{"compound": "Fe2BP3O12", "space_group": "P6_3/m", "method": "HSE06", "electronic dielectric constant": 3.09, "n": 1.76, "birefringence magnitude": 0.016, "below-gap reflectance": 0.076, "αe [Å³ per formula unit]": 20.4}
{"compound": "Rb3V2Br9 (rubidium vanadium bromide)", "space_group": "P6_3/mmc", "method": "r²SCAN+U+rVV10 and HSE06", "electronic dielectric constant": 3.45, "ionic dielectric constant ε_ion": 3.47, "n": 1.86, "birefringence magnitude": 0.010, "below-gap reflectance": 0.090, "αe [Å³ per formula unit]": 46.3}
{"compound": "RhSeF", "space_group": "C2/m", "method": "r²SCAN and r²SCAN+rVV10", "electronic dielectric constant": 8.20, "ionic dielectric constant ε_ion": 4.29, "n": 2.86, "birefringence magnitude": 1.010, "below-gap reflectance": 0.233, "αe [Å³ per formula unit]": 8.44}
{"compound": "selenium disulfide (SeS2)", "space_group": "C2", "method": "r²SCAN and r²SCAN+rVV10", "electronic dielectric constant": 5.95, "ionic dielectric constant ε_ion": 0.10, "n": 2.44, "birefringence magnitude": 1.060, "below-gap reflectance": 0.175, "αe [Å³ per formula unit]": 12.0}
{"compound": "NiGaAlO4", "space_group": "Imma", "method": "r²SCAN+U and HSE06", "electronic dielectric constant": 3.63, "ionic dielectric constant ε_ion": 5.42, "n": 1.90, "birefringence magnitude": 0.006, "below-gap reflectance": 0.097, "αe [Å³ per formula unit]": 7.54}
{"compound": "TaON", "space_group": "I41md", "method": "HSE06", "electronic dielectric constant": 6.12, "n": 2.47, "birefringence magnitude": 0.015, "below-gap reflectance": 0.180, "αe [Å³ per formula unit]": 5.91}
{"compound": "YGaO3 (yttrium gallium oxide)", "space_group": "P6_3/mmc", "method": "r2SCAN", "electronic dielectric constant": 3.90, "ionic dielectric constant ε_ion": 15.4, "n": 1.98, "birefringence magnitude": 0.016, "below-gap reflectance": 0.107, "αe [Å³ per formula unit]": 7.26}
{"compound": "strontium gallate (SrGa2O4)", "space_group": "P2_1/c", "method": "r2SCAN", "electronic dielectric constant": 3.22, "ionic dielectric constant ε_ion": 8.03, "n": 1.79, "birefringence magnitude": 0.039, "below-gap reflectance": 0.081, "αe [Å³ per formula unit]": 10.0}
{"compound": "Ag2CuAlO4 (silver copper aluminum oxide)", "space_group": "P2/m", "method": "HSE06", "electronic dielectric constant": 7.51, "n": 2.74, "birefringence magnitude": 0.321, "below-gap reflectance": 0.217, "αe [Å³ per formula unit]": 14.8}
{"compound": "RbVSe2 (rubidium vanadium selenide)", "space_group": "Fddd", "method": "HSE06", "electronic dielectric constant": 5.42, "n": 2.33, "birefringence magnitude": 0.864, "below-gap reflectance": 0.159, "αe [Å³ per formula unit]": 17.2}
{"compound": "La2YRhO6 (lanthanum yttrium rhodium oxide)", "space_group": "P2_1/c", "method": "r2SCAN", "electronic dielectric constant": 5.26, "ionic dielectric constant ε_ion": 16.6, "n": 2.29, "birefringence magnitude": 0.041, "below-gap reflectance": 0.154, "αe [Å³ per formula unit]": 19.3}
{"compound": "K2Ni(H2P2O7)2·2H2O", "space_group": "P-1", "method": "r²SCAN+U and HSE06", "electronic dielectric constant": 2.28, "ionic dielectric constant ε_ion": 3.13, "n": 1.51, "birefringence magnitude": 0.037, "below-gap reflectance": 0.041, "αe [Å³ per formula unit]": 25.2}
{"compound": "Sr2Co3O8 (strontium cobalt oxide)", "space_group": "P-1", "method": "HSE06", "electronic dielectric constant": 5.83, "n": 2.41, "birefringence magnitude": 0.656, "below-gap reflectance": 0.172, "αe [Å³ per formula unit]": 23.0}
{"compound": "CaAgBiS3 (calcium silver bismuth sulfide)", "space_group": "P2_1/m", "method": "HSE06", "electronic dielectric constant": 7.56, "n": 2.75, "birefringence magnitude": 0.292, "below-gap reflectance": 0.218, "αe [Å³ per formula unit]": 23.1}
{"compound": "ferroelectric orthorhombic hafnium oxide", "measured": "HfO2 (phase not stated): electronic permittivity = 4 (from refractive index squared), refractive index = 2.122 (at 589 nm)", "method": "HSE06", "electronic dielectric constant": 4.41, "n": 2.10, "birefringence magnitude": 0.045, "below-gap reflectance": 0.126, "αe [Å³ per formula unit]": 4.24}
{"compound": "BaSr4Au2O8", "space_group": "I4/mmm", "method": "r2SCAN", "electronic dielectric constant": 4.35, "ionic dielectric constant ε_ion": 8.74, "n": 2.09, "birefringence magnitude": 0.181, "below-gap reflectance": 0.124, "αe [Å³ per formula unit]": 29.5}
{"compound": "CdBeTe2 (cadmium beryllium telluride)", "space_group": "P-4m2", "method": "r²SCAN and r²SCAN+rVV10", "electronic dielectric constant": 7.31, "ionic dielectric constant ε_ion": 2.59, "n": 2.70, "birefringence magnitude": 0.066, "below-gap reflectance": 0.212, "αe [Å³ per formula unit]": 18.2}
{"compound": "BaFe2Se4 (barium iron selenide)", "space_group": "I4/m", "method": "HSE06", "electronic dielectric constant": 7.42, "n": 2.72, "birefringence magnitude": 0.427, "below-gap reflectance": 0.214, "αe [Å³ per formula unit]": 29.7}
{"compound": "LaAsO3", "space_group": "P21/c", "method": "HSE06", "electronic dielectric constant": 3.99, "n": 2.00, "birefringence magnitude": 0.081, "below-gap reflectance": 0.111, "αe [Å³ per formula unit]": 9.03}
{"compound": "Ag2TeSeS2", "space_group": "Cc", "method": "HSE06", "electronic dielectric constant": 8.35, "n": 2.89, "birefringence magnitude": 0.192, "below-gap reflectance": 0.236, "αe [Å³ per formula unit]": 23.9}
{"compound": "CuSc5Te8 (copper scandium telluride)", "space_group": "F-43m", "method": "HSE06", "electronic dielectric constant": 8.64, "n": 2.94, "birefringence magnitude": 0.000, "below-gap reflectance": 0.242, "αe [Å³ per formula unit]": 72.6}
{"compound": "K4Be3O5 (potassium beryllium oxide)", "space_group": "C2/c", "method": "r2SCAN", "electronic dielectric constant": 2.56, "ionic dielectric constant ε_ion": 5.19, "n": 1.60, "birefringence magnitude": 0.014, "below-gap reflectance": 0.053, "αe [Å³ per formula unit]": 14.3}
{"compound": "cubic Sr2CaWO6", "method": "r2SCAN", "remark": "has imaginary modes", "electronic dielectric constant": 4.01, "n": 2.00, "birefringence magnitude": 0.000, "below-gap reflectance": 0.111, "αe [Å³ per formula unit]": 16.9, "wavenumber of the highest-lying longitudinal polar phonon [cm^-1]": 792}
{"compound": "LaCuSeS", "space_group": "P2_1/c", "method": "HSE06", "electronic dielectric constant": 8.05, "n": 2.84, "birefringence magnitude": 0.109, "below-gap reflectance": 0.229, "αe [Å³ per formula unit]": 14.6}